First-principles data

Compound & Method & Remark & Migration barrier of the pair of substitutional P and a vacancy on Cu sites [eV] & Migration barrier of the P interstitial or interstitialcy [eV] \\
\hline
P diffusion in bulk fcc Cu & RPBE & the same calculation in r2SCAN missed its lab check & 0.51 & 0.55 \\